Computed values

Within r²SCAN, Hf2MoIr (P4/mmm) is found to have a nearest neighbours (Hf–Ir) of 2.84 Å and a nearest neighbours (Hf–Mo) of 2.84 Å.

Within r2SCAN+rVV10, C14H17N3O2 (C2, monoclinic) is found to have a nearest neighbours (H–O) of 0.98 Å, a nearest neighbours (C–H) of 1.08 Å, a nearest neighbours (N–N) of 1.13 Å, a nearest neighbours (C–O) of 1.22 Å and a nearest neighbours (C–C) of 1.39 Å.

Within r²SCAN, Zr2TiPd4Sb4 (I-42m) is found to have a nearest neighbours (Ti–Pd) of 2.60 Å, a nearest neighbours (Pd–Sb) of 2.69 Å and a nearest neighbours (Zr–Pd) of 2.71 Å.

Within r²SCAN, Ho3Li4SbSe8 (R-3m, rhombohedral) is found to have a nearest neighbours (Li–Se) of 2.83 Å, a nearest neighbours (Ho–Se) of 2.84 Å and a nearest neighbours (Sb–Se) of 2.86 Å.